BEEF-vdW gives a neutral B interstitial defect in Zr5RhZn4 (space group P4/mmm) (40 atoms/cell) a DOS within ~0.4 eV of E_F of 0.570 states/eV per atom.